Simulation summary

| formula | symmetry | system | method | substitution energy [eV] |
|---|---|---|---|---|
| Zn6S5Se | P3m1 | point defect In_{Zn} (site 5 of 6), 1/18 substitution | GGA-PBEsol | 1.72 |